Mg3S2Se in Cc, (010) surface, 6.1 Å film; LAK (remark: doubtful: it includes the strain energy of another functional's geometry); surface energy per unit area 0.67 J m⁻²
Li2CaAg2P2 in R-3m, No. 166, (10-11)-oriented surface, slab thickness = 10.9 Å; PET-OMat-S (machine-learned potential); surface energy per unit area 0.87 J m⁻²